Simulation summary

Within PBEsol on rescaled r²SCAN geometries, O trapped at a vacancy of Nb in NbB2 (P6/mmm) (O next to 2 B) (remark: not checked against measurements; the real crystal is probably full of vacancies, unlike this ideal one) is found to have a binding energy of interstitial O to the vacancy (positive if they attract, without zero-point energy) of 1.51 eV and a binding energy of interstitial O to the vacancy (positive if they attract, with zero-point energy from r2SCAN) of 1.52 eV.

Within RPBE on rescaled r²SCAN geometries, O at a vacancy trap on the N sublattice of zirconium(III) nitride (ZrN) (Fm-3m) (O coordinated by 6 Zr) (remark: not checked against measurements) is found to have a binding energy of interstitial O to the vacancy (positive if they attract, without zero-point energy) of 3.85 eV and a binding energy of interstitial O to the vacancy (positive if they attract, with zero-point energy from r2SCAN) of 3.91 eV.